Simulation summary

Calculations on the ligand transfer O* + SF4 → O-SF3* + F*, which hands F to a top Ti atom (originally bonded to 5 O) on anatase TiO2(101) without adsorbates (1.55 nm² cell) with HSE06-D3(BJ)//r²SCAN+rVV10 (remark: not checked against measurements) yield a reaction energy (from the separated reactants to the product) of -1.01 eV and a reaction energy (from the separated reactants to the product, at the best site found) of -1.13 eV.